{"formula": "a-InGaZnO4 obtained at a quenching rate of 3 K ps⁻¹", "case": "O atom (bonded to 2 In and 1 Ga; 2.03 Å from the defect) at interstitial H (charge +1; as a hydroxyl; nearest metals Ga at 2.3 Å, Ga at 2.4 Å, In at 2.6 Å, Ga at 3.0 Å and Ga at 3.0 Å)", "xc": "r2SCAN", "remark": "such values missed their lab check; a learned potential made the glass", "quadrupole coupling C_Q of ¹⁷O [MHz]": 4.36, "field-gradient asymmetry η": 0.52}
{"formula": "amorphous 4:2:3 indium-gallium-zinc oxide", "case": "O atom (bonded to 2 In and 2 Zn at 2.02 to 2.26 Å), quenched structure 3, no defects", "xc": "HSE06 on r²SCAN geometries", "remark": "such values missed their lab check; a learned potential made the glass", "quadrupole coupling C_Q of ¹⁷O [MHz]": -1.52}
{"formula": "amorphous In-Ga-Zn oxide (In:Ga:Zn = 1:3:6)", "case": "O atom (of a hydroxyl; neighbours Zn at 1.97 Å (which has 4 O), In at 2.15 Å (5 O); H at 0.970 Å; 0.97 Å from the defect) at interstitial H (charge +1; as a hydroxyl; nearest metals Zn at 2.5 Å, In at 2.5 Å, Zn at 2.8 Å, In at 2.8 Å and Zn at 2.8 Å)", "xc": "HSE06 on r²SCAN geometries", "remark": "such values missed their lab check; a learned potential made the glass; the sign means little, as η is near 1", "quadrupole coupling C_Q of ¹⁷O [MHz]": -7.21, "field-gradient asymmetry η": 0.93}
{"formula": "amorphous 3:1:2 indium-gallium-zinc oxide", "case": "O atom (bonded to 3 Zn at 1.86 to 1.96 Å), quenched structure 7, no defects", "xc": "LAK on r²SCAN geometries", "remark": "such values missed their lab check; a learned potential made the glass", "quadrupole coupling C_Q of ¹⁷O [MHz]": 4.41}
{"formula": "amorphous 10:1:1 indium-gallium-zinc oxide", "case": "O atom (bonded to 3 In and 1 Zn at 2.07 to 2.30 Å), quenched structure 3, no defects", "xc": "r2SCAN", "remark": "such values missed their lab check; a learned potential made the glass", "quadrupole coupling C_Q of ¹⁷O [MHz]": 4.00, "field-gradient asymmetry η": 0.55}
{"formula": "amorphous 1:1:2 indium-gallium-zinc oxide", "case": "O atom (bonded to 2 In and 1 Ga at 1.85 to 2.20 Å), quenched structure 1, no defects", "xc": "HSE06 on r²SCAN geometries", "remark": "such values missed their lab check; a learned potential made the glass", "quadrupole coupling C_Q of ¹⁷O [MHz]": 4.32}
{"formula": "amorphous 3:1:1 indium-gallium-zinc oxide", "case": "O atom (bonded to 4 In; 3.15 Å from the defect) at interstitial H (charge +1; as a hydroxyl; nearest metals In at 2.5 Å, Ga at 2.6 Å, In at 2.7 Å, In at 2.7 Å and In at 2.8 Å)", "xc": "LAK on r²SCAN geometries", "remark": "such values missed their lab check; a learned potential made the glass", "quadrupole coupling C_Q of ¹⁷O [MHz]": 2.27}
{"formula": "non-crystalline In-Zn oxide of metal composition In:Zn = 5:1", "case": "O atom (bonded to 4 In; 3.81 Å from the defect) at interstitial H (charge -1; as a hydroxyl; nearest metals In at 2.7 Å, In at 2.8 Å, In at 2.8 Å, In at 2.8 Å and In at 2.9 Å)", "xc": "LAK on r²SCAN geometries", "remark": "such values missed their lab check; a learned potential made the glass; metals trap two of the electrons, and in HSE06 such forms are almost never as stable as charge +1; includes a lasting rearrangement of the glass", "quadrupole coupling C_Q of ¹⁷O [MHz]": -1.80}
{"formula": "amorphous 5:1:3 indium-gallium-zinc oxide", "case": "O atom (bonded to 2 In and 2 Zn; 2.98 Å from the defect) at an O vacancy (charge 0; the missing O was bonded to 1 Ga and 2 Zn; nearest metals Ga at 1.6 Å, Zn at 1.7 Å, Zn at 1.8 Å, In at 3.0 Å and Ga at 3.4 Å)", "xc": "LAK on r²SCAN geometries", "remark": "such values missed their lab check; a learned potential made the glass", "quadrupole coupling C_Q of ¹⁷O [MHz]": 2.34}
{"formula": "amorphous In-Ga-Zn oxide (In:Ga:Zn = 5:1:6)", "case": "O atom (bonded to 1 In, 1 Ga and 2 Zn; 3.92 Å from the defect) at an O vacancy (charge +2; the missing O was bonded to 2 In and 1 Zn; nearest metals Zn at 2.1 Å, In at 2.4 Å, In at 2.4 Å, Zn at 3.0 Å and In at 3.3 Å)", "xc": "HSE06 on r²SCAN geometries", "remark": "such values missed their lab check; a learned potential made the glass; includes a lasting rearrangement of the glass; the sign means little, as η is near 1", "quadrupole coupling C_Q of ¹⁷O [MHz]": -1.86}
{"formula": "amorphous 2:1:1 indium-gallium-zinc oxide", "case": "O atom (bonded to 4 In; 2.96 Å from the defect) at interstitial H (charge +1; as a hydroxyl; nearest metals Zn at 2.3 Å, In at 2.6 Å, In at 2.7 Å, In at 2.9 Å and In at 2.9 Å)", "xc": "LAK on r²SCAN geometries", "remark": "such values missed their lab check; a learned potential made the glass", "quadrupole coupling C_Q of ¹⁷O [MHz]": -2.50}
{"formula": "amorphous In-Zn oxide (In:Zn = 2:1)", "case": "O atom (bonded to 2 In and 2 Zn; 3.36 Å from the defect) at an O vacancy holding one H (charge +1; as H on metal; the missing O was bonded to 3 In and 1 Zn; nearest metals Zn at 1.8 Å, In at 2.1 Å, In at 2.3 Å, In at 2.6 Å and In at 3.4 Å)", "xc": "LAK on r²SCAN geometries", "remark": "such values missed their lab check; a learned potential made the glass", "quadrupole coupling C_Q of ¹⁷O [MHz]": 2.11}